Simulation summary

Calculations on tetragonal NiCu$_2$In$_5$Sn (space group P4/mbm) with DFT (r2SCAN) yield a r2SCAN adsorption energy difference (COOH minus HCOO) of 0.69 eV.
With DFT (r2SCAN), we obtain for CsAg2Te2 (space group I4/mmm) (slab: large) (remark: −0.15 eV on another face) a r2SCAN adsorption energy difference (COOH minus HCOO) of 0.2 eV.